Crystal, Symmetry, System, Theory, Remark, Result
Y2Co8SiGe, Immm, -, GGA-PBEsol, -, density of states within about 0.4 eV of the Fermi energy 1.443 states/eV per atom; spin polarization near the Fermi level -55.37 %; highest spin moment of any atom 0.892 μ_B
CuSn2Sb3, Cm, -0.5% biaxial strain in the (001) plane, GGA-PBEsol, -, density of states within about 0.4 eV of the Fermi energy 0.235 states/eV per atom; strain-induced change in total energy 0.520 meV/atom; mean in-plane stress (negative in compression) -0.480 GPa
FeGe2, "P4/mmm, tetragonal", ISPIN = 1, GGA-PBEsol, -, density of states within about 0.4 eV of the Fermi energy 0.581 states/eV per atom; total energy with respect to the ferromagnetically initialised solution 2.70 meV per Fe atom
Cu4As6N12O, I-43m, at 12 GPa, r2SCAN meta-GGA, "doubtful: the average over energy may be far from the value at the Fermi level itself, and can even change the other way", density of states within about 0.4 eV of the Fermi energy 0.454 states/eV per atom; spin polarization near the Fermi level -54.60 %
HfTa2TiO8, "P2/m, monoclinic", under 7.5 GPa pressure, AM05, -, density of states within about 0.4 eV of the Fermi energy 0.418 states/eV per atom; spin polarization near the Fermi level 37.19 %; highest spin moment of any atom 0.756 μ_B
RuCo2Ni2Si10, "R3m, rhombohedral", -3.6% (0001) biaxial strain, HSE06 hybrid DFT, -, density of states within about 0.4 eV of the Fermi energy 0.195 states/eV per atom
Mn5Ga2Ge, "I-4m2, tetragonal", -1% (001) biaxial strain, HSE12s, not the ground state, density of states within about 0.4 eV of the Fermi energy 0.373 states/eV per atom; highest spin moment of any atom 4.187 μ_B
As8O8Te3S, "P4/mmm, tetragonal", -, r2SCAN meta-GGA, -, density of states within about 0.4 eV of the Fermi energy 0.101 states/eV per atom
Rh3CuZn4, Cmcm, -, DFT-LDA, -, density of states within about 0.4 eV of the Fermi energy 0.340 states/eV per atom
CrPd8, "I4/mmm, tetragonal", spins antiparallel between neighbouring (110) planes, PBEsol+SOC, -, density of states within about 0.4 eV of the Fermi energy 1.351 states/eV per atom; highest spin moment of any atom 2.520 μ_B; largest absolute orbital contribution to an atom's magnetic moment 0.055 μ_B; E − E(FM start) 0.89 meV per Cr atom
BaAu2, Cmmm, -, WC, -, density of states within about 0.4 eV of the Fermi energy 0.386 states/eV per atom
Ru4Co4Si3Ge, "Pm, monoclinic", -, HSE06 hybrid DFT, -, density of states within about 0.4 eV of the Fermi energy 0.303 states/eV per atom; spin polarization near the Fermi level 1.53 %; highest spin moment of any atom 2.006 μ_B
TiW2Mo4Al, "R-3m, rhombohedral", "R-3m ordering, 50% unlike pairs", r2SCAN meta-GGA, -, density of states within about 0.4 eV of the Fermi energy 0.866 states/eV per atom; energy relative to the R-3m ordering with 100% unlike pairs 31.85 meV/atom
TaIr3Al2, "P63/mmc, hexagonal", -, LDA (VWN), -, density of states within about 0.4 eV of the Fermi energy 0.416 states/eV per atom
SnIn4Te7, "P-3m1, trigonal", -, v2-sregTM, -, density of states within about 0.4 eV of the Fermi energy 0.307 states/eV per atom
MgCo2AsP, "Cm, monoclinic", -, r2SCAN meta-GGA, -, density of states within about 0.4 eV of the Fermi energy 0.518 states/eV per atom
SnW2S8, "P-3m1, trigonal", -, HSE06+D3(BJ), -, density of states within about 0.4 eV of the Fermi energy 0.323 states/eV per atom
TaTiPtAl3, "P63mc, hexagonal", -, r2SCAN meta-GGA, -, density of states within about 0.4 eV of the Fermi energy 0.648 states/eV per atom
orthorhombic LaTiO3, "Pnma, orthorhombic", sheared by +6.75% between the [010] and [001] axes, r2SCAN meta-GGA, -, density of states within about 0.4 eV of the Fermi energy 0.465 states/eV per atom; strain-induced change in total energy 13.10 meV/atom; shear component of the stress tensor 5.148 GPa
La4Sn3, "R-3, rhombohedral", -, HISS, -, density of states within about 0.4 eV of the Fermi energy 0.377 states/eV per atom
Sn3As2Se3Te3, "C2/m, monoclinic", cell parameters taken from Sn3Sb2Se3Te3, r2SCAN meta-GGA, -, density of states within about 0.4 eV of the Fermi energy 0.371 states/eV per atom
Mn4Co8ZnIn3, Pm-3m, -0.5% biaxial strain in the (110) plane, GGA-PBEsol, -, density of states within about 0.4 eV of the Fermi energy 1.001 states/eV per atom; spin polarization near the Fermi level 26.19 %; highest spin moment of any atom 3.160 μ_B; strain-induced change in total energy 0.661 meV/atom; mean in-plane stress (negative in compression) -1.835 GPa
Sb3Al5N7P, P3m1, -, GGA-PBEsol, -, density of states within about 0.4 eV of the Fermi energy 0.282 states/eV per atom
PuPd2Si2, I4/mmm, -, LDA (VWN), -, density of states within about 0.4 eV of the Fermi energy 1.733 states/eV per atom; highest spin moment of any atom 4.806 μ_B